Calculated properties

Task: estimate the HSE06 result for Pd6TaMg (No. 123).
Answer: min. optical phonon freq. at Γ (imag. as negative) 98.95 1/cm

Q: What does r2SCAN+D3(BJ) give for HSbS2 (No. 12)?
A: The cell volume per atom is 21.0 Å3/atom.

Task: estimate the PBEsol result for BaCu2S2 (I41/amd) (-3% biaxial strain in the (001) plane, other dimensions held).
Answer: E_strain 12.78 meV atom⁻¹ and mean in-plane normal stress in the tension-positive convention -3.072 GPa

Task: estimate the HSE06 result for InNaAg2Br4 (No. 10).
Answer: density 4.934 g/cm³, mean distance to the closest neighbouring atom 2.967 Å, lattice constant a 7.447 Å, b 4.268 Å, cell length c 7.581 Å and conventional-cell β 109.9 deg

Task: estimate the LDA result for Sb2OSe2 (No. 12) (remark: doubtful).
Answer: direction-averaged hole mass mh (harmonic mean) 0.559 m₀

Task: estimate the SevenNet-0 (machine-learned potential) result for CuTi3Zr3Se2 (No. 189).
Answer: cell volume per atom 17.9 Å3/atom

Q: What does PET-OMat-S (machine-learned potential) give for GeSb2Se2Te2 (No. 166) ((10-10) biaxial strain, ε = -2%)?
A: The E_strain is 4.219 meV atom⁻¹ and the mean in-plane normal stress in the tension-positive convention is -1.201 GPa.

Q: What does r2SCAN give for Ga2CuAuO4 (No. 187) (remark: without LO-TO splitting)?
A: The ω_max(Γ) is 743 1/cm.

Task: estimate the HSE06+BSE result for BeZn3S3Se (R3m).
Answer: refractive index at 589 nm including excitonic effects 2.625

Task: estimate the r2SCAN+rVV10 result for ZnFe3C (No. 221).
Answer: magnetic moment 1.38 μ_B/atom

Task: estimate the r2SCAN result for Zr4TiGa (P4/mmm).
Answer: out-of-plane (c-axis) ρλ product 26.10 10⁻¹⁶ Ω m²

Q: What does r2SCAN give for GaV3O6 (No. 146)?
A: The cell volume per atom is 10.0 Å3/atom.

Q: What does PET-OMat-S (machine-learned potential) give for PtScMg (No. 63) ((001) in-plane biaxial strain of -4.5%, no out-of-plane cell relaxation)?
A: The min. optical phonon freq. at Γ (imag. as negative) is 70.04 1/cm.

Q: What does MN12-SX give for Sc2SiGeO7 (No. 8) ((001) biaxial strain, ε = -0.75%)?
A: The calculated lowest direct band-gap energy E_dir is 6.754 eV.

Task: estimate the LDA result for Ga4NAs3 (Pmm2).
Answer: N(E) within ~0.2 eV of EF 0.036 states/eV per atom

Task: estimate the MACE-MPA-0+D3(BJ) (machine-learned potential) result for Ga2Cd2O5 (No. 160).
Answer: cell volume per atom 12.9 Å3/atom

Task: estimate the rVV10 result for TaF4 (I4/mmm) (-2% biaxial strain in the (001) plane).
Answer: min. optical phonon freq. at Γ (imag. as negative) 118.7 1/cm

Q: What does r2SCANh give for MgHgGe2As4 (I-4) (+2.4% uniaxial strain along [001])?
A: The cell volume per atom is 24.9 Å3/atom.

Task: estimate the vdW-DF-cx result for CuLaP (No. 109) (constrained to the LaRhP lattice).
Answer: N(E) within ~0.2 eV of EF 0.665 states/eV per atom

Q: What does PBEsol give for Ga2SiS (No. 122) (-1% [100] uniaxial strain)?
A: The min. optical phonon freq. at Γ (imag. as negative) is 78.00 1/cm, the average ε∞ is 12.06 and the mean long-wavelength refractive index is 3.472.

Task: estimate the DD-r2SCANH result for Cd2HgZnSe4 (P-4m2).
Answer: calculated lowest direct band-gap energy E_dir 1.331 eV

Task: estimate the PET-MAD-S 1.6 (machine-learned potential) result for ordered MgS0.25Se0.5Te0.25 (No. 115) (remark: without LO-TO splitting).
Answer: ω_max(Γ) 350 1/cm

Q: What does vdW-DF2 give for InPO4 (No. 216)?
A: The enthalpy of formation is -1.67 eV/atom.

Q: What does TPSS give for MnN (No. 189)?
A: The N(E) within ~0.2 eV of EF is 0.607 states/eV per atom, the spin polarization near the Fermi level is 60.56 % and the largest on-site spin moment is 2.676 μB.
In the lab, MnN (θ, tetragonally distorted rocksalt, I4/mmm) shows an ordered moment of 3.3 μB (for Mn, 298 K, neutron powder diffraction).